{"compound": "a free-standing (011) film of 8 cation layers cut from polar orthorhombic (Pca21) Hf0.5Zr0.5O2", "system": "polar axis c, Hf and Zr in alternate planes, with 3 × (O replaced by 2 F) on each face per 37 Å² cell", "method": "r2SCAN+rVV10", "remark": "not checked against measurements", "mean bond length of F bound to 1 cation (at the polarization's positive face) [Å]": 1.89, "mean Bader charge of F bound to 1 cation (at the polarization's positive face) [e]": -0.66, "mean bond length of F bound to 2 cations (at the polarization's positive face) [Å]": 2.17, "mean Bader charge of F bound to 2 cations (at the polarization's positive face) [e]": -0.77, "mean bond length of F bound to 3 cations (at the polarization's positive face) [Å]": 2.22, "mean Bader charge of F bound to 3 cations (at the polarization's positive face) [e]": -0.76}